Calculated properties

1. NiSi2 in Fm-3m: DFT-r2SCAN ⟨q_Bader⟩ (Ni) -1.01 e, ⟨q_Bader⟩ (Si) 0.51 e